| Crystal | Space group | Case | Method | Calculated band gap [eV] |
|---|---|---|---|---|
| Rb<sub>2</sub>KInF<sub>6</sub> | Fm-3m | - | AM05 | 5.5 |
| Mg<sub>2</sub>SnZnO<sub>4</sub> | I4mm | at 6 GPa | HSE | 3.0 |
| TaVWN<sub>3</sub> | Amm2 | at 3 GPa | vdW-DF-cx | 0.0 |
| ZnHfF<sub>6</sub> | Fm-3m | - | GGA-PBEsol | 6.1 |
| WMoPtSi<sub>3</sub> | Amm2 | - | TPSS | 0.0 |
| CrFeCoZn | F-43m | - | r²SCAN | 0.0 |
| Ca<sub>5</sub>As<sub>3</sub>H | P6<sub>3</sub>/mcm | - | LDA | 0.3 |
| alpha-selenium monobromide | - | at 4 GPa | r²SCAN | 0.9 |